Computed values

Compound & Theory & Remark & Shortest adatom–Cl bond length at the saddle point of the hop with the lowest activation energy [angstrom] & Saddle-point height over the outermost atom of the clean surface, lowest-energy hopping path [angstrom] & Size of the adatom's Hirshfeld spin moment at the activated state of the easiest hop [μB] \\
\hline
adsorbed V monomer on fully Cl-capped Si(111) (one Cl per topmost Si) & r2SCAN+rVV10 & a lower site may have been missed; may depend on the cell and k-mesh & 2.40 & -0.54 & 3.07 \\